Simulation summary

Q: What does r²SCAN with HSE06's shift give for non-crystalline (SnO2)0.65(ZnO)0.18(HfO2)0.17 (remark: a learned potential made the glass)?
A: The theoretical Tauc gap energy E_T is 2.72 eV and the refractive index n at λ = 633 nm is 2.047.